DFT results

Q: What does r2SCAN give for Al_Sn (site 2 of 2) in Sn2NbZrS8 (Pm) (1 in 8) (remark: doubtful: it includes the strain energy of another functional's geometry)?
A: The substitution energy E_sub is -1.6 eV.

Q: What does EAM (force field) give for Cu2Ag3Co (P3m1)?
A: The isotropic shear modulus μ (Hill approximation) is 38.25 GPa, the polycrystalline Young's modulus (Hill) is 103.9 GPa, the single-crystal elastic constant C11 is 186.3 GPa, the single-crystal elastic constant C12 is 93.90 GPa, the single-crystal elastic constant C13 is 83.93 GPa and the single-crystal elastic constant C33 is 199.3 GPa.

Task: estimate the HSE06 result for V_Al^0 (next to 13 Cu and 1 Ru) in Al3Cu8Ru (P3m1) (48-atom cell, from the pure elements) (remark: doubtful: it includes the strain energy of another functional's geometry).
Answer: formation enthalpy 2.0 eV

Q: What does r2SCAN give for Ruddlesden-Popper Fe2Sr3O6 (remark: not the ground state)?
A: The calculated band gap is 0.0 eV.

Task: estimate the r2SCAN result for Co4Ir5 (I4/mmm) (remark: not the ground state).
Answer: cell length a 7.848 Å, unit cell dimension c 3.780 Å, calculated density 17.07 g/cm³, average nearest-neighbour interatomic distance 2.550 Å and smallest interatomic separation 2.471 Å

Task: estimate the PBEsol result for the (100) face of Ga3NPSb (Imm2) (3.7 Å film).
Answer: near-Fermi-level density of states (DOS, window half-width ≈ 0.2 eV) 0.143 states/eV per atom

Task: estimate the HSE06+D3(BJ) result for Te_i^0 in 2H-NbTe2 (P6_3/mmc) (24-atom cell, Te-rich) (remark: doubtful: it includes the strain energy of another functional's geometry).
Answer: formation enthalpy 0.8 eV

Q: What does TM give for Au2Co3Ru4 (Fmm2) (remark: not the ground state; doubtful: it includes the strain energy of another functional's geometry)?
A: The ΔH_mix relative to Ru4Au5 (I4/mmm) and Ru4Co5 (I4/mmm) is 32.35 meV/atom.